Calculated properties

- AuCu₅ in Pmmn, no. 59, uniaxial strain ε = +1.5% along [001]: TM density of states within about 0.4 eV of the Fermi energy 0.304 states/eV per atom
- Sr2Bi2S7 in Imma: r²SCAN (remark: doubtful) density of states within about 0.4 eV of the Fermi energy 0.221 states/eV per atom
- CrNbTaTiW₄ in R3̄m, no. 166, R3̄m chemical order, 100% hetero-pairs: HSE12s density of states within about 0.4 eV of the Fermi energy 0.714 states/eV per atom
- Ag₆BiO₈Sb in R3, no. 146, same cell size and shape as Ag₆BiAsO₈: r²SCAN density of states within about 0.4 eV of the Fermi energy 0.319 states/eV per atom